Computed values

r²SCAN gives an In atom (bonded to 5 O; to 6 O without the defect; 2.51 Å from the defect) at an O vacancy holding one H (charge +1; as H on metal; the missing O was bonded to 4 In and 1 Zn; nearest metals Zn at 2.1 Å, In at 2.3 Å, In at 2.3 Å, In at 2.5 Å and In at 2.7 Å) in a-InZnO (In:Zn = 2:1) (remark: such values missed their lab check, which had only other elements; a learned potential made the glass) a quadrupole coupling constant C_Q of ¹¹⁵In of -285 MHz and a η (EFG) of 0.51.